First-principles data

formula  symmetry  theory  result
CsV3O8  P21/m  r2SCAN  splitting of the top two valence bands 0.00 eV
BaAg2SiSe2S2  #42  HSE06  calculated band gap 1.60 eV
Sc3Ir2Zn  #123  r2SCAN  ε_2 at 3 eV excluding the intraband (Drude) term 8.5; ε_2 at 5 eV excluding the intraband (Drude) term 16
CaAg2P4O12  #125  HSE06  calculated band gap 4.59 eV
NaUO3  Pnma  r2SCAN+U  abs(m_spin) on U (SOC) 0.86 μB
NiSnTaO6  #102  r2SCAN+U  magnetization M 0.11 Bohr magnetons per atom
Li2TlNpO6  #146  r2SCAN shifted to the HSE06 gap+SOC  ordinary-ray index of refraction at a wavelength of 589 nm 2.48; index of refraction for c-polarized light (589 nm) 2.45
RbEu2I5  #14  r2SCAN+rVV10  spontaneous magnetization 0.52 T